{"formula": "CaAgNaF₄", "sg": "Imma", "xc": "r2SCAN meta-GGA", "energy offset between the first and second valence bands [eV]": 0.01}
{"formula": "SnCuLa", "sg": "P6₃/mmc", "xc": "r2SCAN meta-GGA", "single-crystal elastic constant C11 [GPa]": 148, "single-crystal elastic constant C12 [GPa]": 50.7, "single-crystal elastic constant C13 [GPa]": 43.8, "single-crystal elastic constant C33 [GPa]": 88.3, "single-crystal elastic constant C44 [GPa]": 45.0}
{"formula": "Ir₂ZrHfSr", "sg": "I-4m2", "xc": "r2SCAN meta-GGA", "ρλ along the worst axis [×10⁻¹⁶ Ω m²]": 22.5}
{"formula": "GaY", "sg": "Cmcm", "xc": "r2SCAN meta-GGA", "avg. Bader charge (Y) [e]": 1.57, "avg. Bader charge (Ga) [e]": -1.57}
{"formula": "Pt₂PaAcGe₂", "sg": "P-3m1", "xc": "r2SCAN meta-GGA", "actinium 6d density of states at the Fermi energy per eV per actinium atom": 0.087, "actinium 5f density of states at the Fermi energy per eV per actinium atom": 0.028, "protactinium 6d density of states at the Fermi energy per eV per protactinium atom": 0.10, "protactinium 5f density of states at the Fermi energy per eV per protactinium atom": 0.35, "platinum 5d density of states at the Fermi energy per eV per platinum atom": 0.042, "germanium 4s density of states at the Fermi energy per eV per germanium atom": 0.001}
{"formula": "Ga₂NiHf", "sg": "Cmcm", "xc": "r2SCAN meta-GGA", "Ga 4p orbital occupancy per atom": 2.4, "Ga 4p-band center vs. EF (occupied states) [eV]": -4.06}
{"formula": "UBiSe₄", "sg": "C2/m", "xc": "HSE06 hybrid DFT", "theoretical direct gap Eg^dir [eV]": 1.74}
{"formula": "Ba3NiO5", "sg": "I4/mcm", "xc": "HSE06 hybrid DFT", "maximum absolute local magnetic moment on Ni (atomic-sphere integration) [μB]": 2.06, "maximum absolute local magnetic moment on O (atomic-sphere integration) [μB]": 0.42}